half-Heusler ZrRuTe / DFT-r2SCAN (remark: without LO-TO splitting) / highest optical phonon frequency at Γ 211 cm^-1
orthorhombic LaBrI2 (Cmcm), ε_biax = +1.5% in the (010) plane / r2SCAN+D3(BJ) (remark: without LO-TO splitting) / highest optical phonon frequency at Γ 159 cm^-1
TaMoCSe2 (P3m1) / r2SCAN+D3(BJ) (remark: without LO-TO splitting) / highest optical phonon frequency at Γ 628 cm^-1
cubic Mn3Si (Fm-3m) / MACE-MPA-0 (machine-learned potential) (remark: without LO-TO splitting) / highest optical phonon frequency at Γ 281 cm^-1